DFT results

Calculations on K2ThSnSeS3 (space group No. 6) with PBEsol (remark: doubtful) yield a harmonic average of the effective mass of holes over crystal directions of 0.568 m_0.
Calculations on YTiNO2 (space group No. 24) with r2SCAN+D3(BJ) yield a harmonic average of the effective mass of holes over crystal directions of 0.906 m_0.
Calculations on CuCdGaS3 (space group No. 8) with SCAN (remark: doubtful) yield a harmonic average of the effective mass of holes over crystal directions of 0.362 m_0.
Calculations on MgIn2S4 (magnesium indium sulfide) (space group No. 82) with LDA yield a harmonic average of the effective mass of holes over crystal directions of 0.491 m_0.
Calculations on Sr2ZrTiO6 (space group No. 12) with r2SCAN (remark: doubtful) yield a harmonic average of the effective mass of holes over crystal directions of 1.952 m_0.
Calculations on KLuO2 (space group No. 194) with AM05 yield a harmonic average of the effective mass of holes over crystal directions of 1.217 m_0.
With r2SCAN+D3(BJ), we obtain for InGaS2Te (space group No. 9) (remark: doubtful) a harmonic average of the effective mass of holes over crystal directions of 1.913 m_0.
Calculations on LiSr2AgAs2 (space group No. 187) with PBEsol (remark: doubtful: the gap is so narrow that the bands may be inverted) yield a harmonic average of the effective mass of holes over crystal directions of 0.060 m_0.
With TPSS, we obtain for BaSrPb2O6 (space group No. 44) (remark: doubtful) a harmonic average of the effective mass of holes over crystal directions of 0.859 m_0.
Calculations on Ga2AlB2P5 (space group No. 160) with LDA yield a harmonic average of the effective mass of holes over crystal directions of 0.284 m_0.
Calculations on AgAlSeTe (space group Cc) with mBEEF yield a harmonic average of the effective mass of holes over crystal directions of 0.430 m_0.
Calculations on Ag2Ga2TeS3 (space group No. 5) with PBEsol yield a harmonic average of the effective mass of holes over crystal directions of 0.247 m_0, a modulus of rigidity (Hill average) of 19.20 GPa, a modulus of elasticity (Hill average) of 52.32 GPa, a highest Gamma-point phonon wavenumber of the calculated cell of 336.8 cm-1, an enthalpy of mixing ΔH_mix from the I-42d end members AgGaS2 and AgGaTe2 of 24.53 meV per atom and a ν_VRH of 0.362.
Calculations on LaLuInF7 (space group No. 38) with PBEsol yield a harmonic average of the effective mass of holes over crystal directions of 4.687 m_0.
Calculations on CuAu-ordered GaAlN2 (at 4 gigapascals) with PBEsol yield a harmonic average of the effective mass of holes over crystal directions of 0.535 m_0.
Calculations on Na2LiInBr6 (space group No. 146) with r2SCAN+D3(BJ)-ATM (remark: doubtful) yield a harmonic average of the effective mass of holes over crystal directions of 1.633 m_0.
With LDA, we obtain for Ba2Sr2As2O (space group No. 139) a harmonic average of the effective mass of holes over crystal directions of 0.215 m_0.